Calculations on a 2D form of ZrSnS4 (space group #15) (2L) with TM yield a directional harmonic mean hole mass ⟨1/m_h*⟩⁻¹ of 0.659 mₑ.
Calculations on the (100) face of MgNiO3 (space group #62) (5.1 Å slab) with r2SCAN yield a mean nearest-neighbour distance of 1.837 Å, a distance between the top and bottom atomic planes of the slab of 4.357 Å and a shortest interatomic contact of 1.749 Å.
With HSE12, we obtain for the (10-10) surface of CsIBr2 (space group R-3m) (14.8 Å film) an ionization potential (IP) of 6.84 eV.
With PBEsol+D3(BJ), we obtain for LiHg2GaTe4 (space group #121) a bulk modulus K of 41 GPa.
Calculations on the (010) face of Cu2CdGeSTe3 (space group #8) (4.2 Å slab) with HSE06 yield a computed E_g of 1.94 eV.
Calculations on Ba6S5 (space group #12) with SOGGA11 yield a volume of 36.4 Å3/atom.
Calculations on the (101) face of Na2PdH4 (space group #139) (12.3 Å slab) with PBEsol yield a γ_surf of 0.20 J/m².
Calculations on a (100)-cut slab of Y2RhNiAl (roughly 8 angstroms thick, using the ordered phase's crystallographic axes, outermost aluminum atoms replaced by gallium) with PBEsol+DMFT yield a maximum PM-phase persistent d-shell moment of 0.057 Bohr magnetons, a largest instantaneous d-electron local moment of 1.181 Bohr magnetons and a quasi-particle mass in units of the bare band mass of 1.077.
Calculations on Ta_Fe in rhombohedral BiFeO3 (1 out of 6) with HSE06 (remark: doubtful: it includes the strain energy of another functional's geometry) yield a substitution energy E_sub of -2.91 eV.
Calculations on CuAuAl2Se4 (space group #82) with CAM-B3LYP (remark: doubtful: the cell and its end members may not have kept one structure) yield an enthalpy of mixing ΔH_mix from the I-42d end members CuAlSe2 and AuAlSe2 of 2.425 meV/atom.
Calculations on the (110) face of L21 MnFe2Al (6.0 Å slab) with vdW-DF-cx (remark: not the ground state) yield a work function Φ of 4.69 eV.
Calculations on Mn_Fe in FeAl6 (space group #63) (1 out of 4) with r2SCAN yield a substitution energy E_sub of 0.01 eV.